Formula	Symmetry	Case	Theory	Remark	Work function [eV]
In3AsS2	Immm	(100) surface, 7.9 Å film	r2SCAN meta-GGA	-	4.60
Fe₆CoPd₅	#71	(0 0 1)-oriented surface, 11.2 Å thin film	r2SCAN meta-GGA	-	4.47
Sr₂Au	#58	(0 0 1)-oriented surface, 11.2 Å thin film	r2SCAN+SOC	-	2.70
V2CoNiSi2	R-3m	(11-20) surface, 3.8 Å film	r2SCAN meta-GGA	doubtful	4.45
Ga₆Te₅Se	-	Sn on the Ga site (site 2 of 6) in a sheet, 1/18 substitution	DFT-LDA	doubtful	4.28
Au₂SnBi	-	(001) film, thickness ≈ 8 Å, indexed as {10-10} in the underlying hexagonal cell, Sb substituted for the outermost Bi	r2SCAN meta-GGA	-	4.91
LaAgCu	#12	(1 1 0)-oriented surface, 7.7 Å thin film	r2SCAN+SOC	-	2.35
Ti2MoAl	P4/mmm	(110) surface, 9.1 Å film	r2SCAN meta-GGA	-	4.62
CaLa4Au5	P4/mmm	(101) surface, 10.8 Å film	HSE06 hybrid DFT	-	3.23
Zr₃RhCo₂Ga₃	-	(10-10) film, ~12 Å thick, indexed on the ordered crystal's axes, outermost Co replaced by Mn	r2SCAN meta-GGA	doubtful: the cells may be in different spin or electronic states, so their differences needn't come from the stated change	3.93
Ta₆W₅Al	#71	(0 0 1)-oriented surface, 20.5 Å thin film	SG4	-	4.90
Ca₄IrPt	#15	(0 0 1)-oriented surface, 5.2 Å thin film	DFT (PBEsol)	-	2.47
Sc₂Pd₂Ge₃	#63	(1 1 0)-oriented surface, 7.8 Å thin film	DFT-LDA	-	3.82
MnCo₈	#139	(0 0 1)-oriented surface, 3.5 Å thin film	DFT (PBEsol)	-	4.63
YbPb₃	-	(111) film, ~8 Å thick	r2SCAN meta-GGA	-	3.74
Ti₂RuB₂	#127	(1 0 0)-oriented surface, 11.6 Å thin film	DFT (PBEsol)	-	3.87
LaAg₂Si₂	#139	(1 0 0)-oriented surface, 4.3 Å thin film	HSEsol	-	3.75
NbRh₂Al	-	(110) film, thickness ≈ 8 Å, Sn substituted for the outermost Al	HISS	-	4.54
Pd₅SnSe₂	-	sheet	PBEsol+U	-	4.80
Mg₃RhCu₂	#123	(1 1 0)-oriented surface, 11.1 Å thin film	DFT (PBEsol)	-	4.15
AgCuIn2Bi2	F222	(110) surface, 9.7 Å film	DFT (PBEsol)	-	4.19
Sc₃RuPd₂	#123	(1 1 0)-oriented surface, 9.1 Å thin film	DFT (PBEsol)	-	3.95
Mn2AuN	R-3m	(11-20) surface, 5.7 Å film	HSE06 hybrid DFT	doubtful	4.15
GaAlAsSb	#8	(0 1 0)-oriented surface, 5.3 Å thin film	MS1	-	4.40